Simulation summary

hexagonal gallium nitride, fluorine–vacancy defect pair (F_i–V_Ga), charge +1, spin 3/2, about C3v symmetry, nucleus: Ga with 4 N at 1.93 to 1.94 Å, 1.93 Å from the atom with the most spin, mean of 3 alike by DD-PBE0 on HSE06 geometries (remark: a state with opposed spins is lower; the ground state is unsure; the isotropic part lacks core polarization) -> isotropic hf interaction constant a of ⁶⁹Ga -32.0 MHz, ⁶⁹Ga anisotropic hyperfine parameter b (A∥ = a + 2b) 1.24 MHz
monoclinic gallium oxide, nickel-for-gallium substitution (Ni_Ga), charge 0, spin 1/2, on the Ga site with 6 O at a mean 2.00 Å, about C1 symmetry, nucleus: Ga with 4 O at 1.81 to 1.87 Å, 3.37 Å from the atom with the most spin by DD-PBE0 on HSE06 geometries (remark: the isotropic part lacks core polarization) -> isotropic hf interaction constant a of ⁶⁹Ga 8.96 MHz, ⁶⁹Ga anisotropic hyperfine parameter b (A∥ = a + 2b) 1.79 MHz